Computed values

## Pb5SnS5Se [P3m1], ε_biax = +2.4% in the (0001) plane
r²SCAN results
remark: without LO-TO splitting
highest zone-center phonon frequency: 226 cm-1

## Ta2Ti3CN4 [P-6m2]
GGA-PBEsol results
volume: 10 Å³/atom

## GaAl3P3Sb [P3m1]
GGA-PBEsol results
volume: 22 Å³/atom

## Ge2SSe2Te [P3m1]
r²SCAN+rVV10 results
formation energy: -0.1 eV/atom